First-principles data

formula & functional & work of separation [J m-2] & minimum distance across the interface d_min [Å] & interfacial dipole shift [eV] \\
\hline
SnS(100) on top of KDyS₂(101̄4) & r²SCAN+rVV10 & 0.476 & 2.88 & 0.627 \\